r²SCAN+rVV10 with HSE06 band edges predicts that a Td-WTe2(001)/tetragonal PrOBr(001) stack (remark: this method failed a lab check: a barrier's change between two metals on one substrate; 4f levels left out) has an electron barrier of 2.17 eV and a hole barrier of 3.20 eV.
r²SCAN+rVV10 predicts that trigonal SnS2(0001) on hexagonal MgTe(10-10) has a work of separation of 0.157 J/m², a shortest distance across of 2.79 Å and an interface dipole of -0.449 eV.
r²SCAN+rVV10 with HSE06 band edges predicts that the cubic SiGe(110)/cubic RbI(100) interface has a valence offset (film less substrate) of 1.69 eV and a conduction offset (film less substrate) of -1.90 eV.
r²SCAN+rVV10 predicts that wolframite-type InTaO4(010) with a Sb(0001) overlayer has a spacing of 2.38 Å.